compound; system; functional; remark; bond dissociation energy (BDE) at 0 K [eV]
reaction RuO2Cl2(g) → RuOCl2(g) + O(g); -; B2GP-PLYP-D3(BJ)//ωB97X-D3(BJ); "not checked against measurements; a ground state's spin is unsure"; 4.15
gas-phase dissociation AsCl2(OEt) → AsCl2 + OEt; -; ωB97M-V//ωB97X-D3(BJ); "not checked against measurements; a structure keeps a stray imaginary mode"; 3.13
gas-phase dissociation AlH(NMe2) → Al(NMe2) + H; -; ωB97M-V//ωB97X-D3(BJ); not checked against measurements; 1.62
gas-phase dissociation SbCl2(SMe) → SbCl(SMe) + Cl; -; B2GP-PLYP-D3(BJ)//ωB97X-D3(BJ); not checked against measurements; 3.36
Sc–S bond in gas-phase ScS; -; PBE0-D3(BJ)//ωB97X-D3(BJ); not checked against measurements; 4.99
the gas-phase dissociation GeMe3(SiMe3) → GeMe2(SiMe3) + CH3; -; B2GP-PLYP-D3(BJ)//ωB97X-D3(BJ); not checked against measurements; 3.23
the gas-phase dissociation RhCl(CO)2 → Rh(CO)2 + Cl; -; r2SCAN-D4//ωB97X-D3(BJ); not checked against measurements; 3.82
the gas-phase dissociation CHFI2 → CHI2 + F; -; CCSD(T)//ωB97X-D3(BJ); not checked against measurements; 4.38
reaction GaH3(NH3)(g) → GaH2(NH3)(g) + H(g); -; ωB97M-V//ωB97X-D3(BJ); not checked against measurements; 3.55
reaction GaF2I(g) → GaF2(g) + I(g); -; r2SCAN-D4//ωB97X-D3(BJ); not checked against measurements; 2.90
gas-phase dissociation Ga(NMe2) → Ga + NMe2; -; CCSD(T)//ωB97X-D3(BJ); not checked against measurements; 3.19
reaction GeH2I(g) → GeHI(g) + H(g); -; B2GP-PLYP-D3(BJ)//ωB97X-D3(BJ); not checked against measurements; 1.89
cleavage of the TiCl3–NCO bond in gas-phase TiCl3(NCO); -; r2SCAN-D4//ωB97X-D3(BJ); not checked against measurements; 4.22
reaction Si2HCl5(g) → SiCl3SiHCl(g) + Cl(g); parent molecule: pentachlorodisilane; PBE0-D3(BJ)//ωB97X-D3(BJ); not checked against measurements; 4.49
the gas-phase dissociation FeOBr2 → FeOBr + Br; -; B2GP-PLYP-D3(BJ)//ωB97X-D3(BJ); "not checked against measurements; the double hybrid and the other functionals disagree; spin-contaminated"; 0.77
the gas-phase dissociation SiMe(NH2) → SiMe + NH2; -; CCSD(T)//ωB97X-D3(BJ); not checked against measurements; 4.50